r2SCAN+rVV10+SOC run on Hf3N5TiZr in R3m, #160, S_{N} center (site 2 of 5), 1/20 substitution finished: average DOS within approximately ±0.4 eV of the Fermi level = 0.328 states/eV per atom
optB88-vdW run on rock-salt ZrC in Fm-3m finished: average DOS within approximately ±0.4 eV of the Fermi level = 0.165 states/eV per atom
GGA-PBEsol run on Hf2MnPd9 in P4/mmm finished: average DOS within approximately ±0.4 eV of the Fermi level = 0.494 states/eV per atom, spin polarization near the Fermi level = 15.96 %, maximum site-projected spin moment = 4.014 Bohr magnetons
r²SCAN run on Co5IrRu4 in P3m1, #156, Cu_{Co} center (site 1 of 5), doped with 20% copper finished: average DOS within approximately ±0.4 eV of the Fermi level = 0.851 states/eV per atom, spin polarization near the Fermi level = -29.42 %, net spin magnetisation per cell = 7.124 Bohr magnetons, maximum site-projected spin moment = 1.902 Bohr magnetons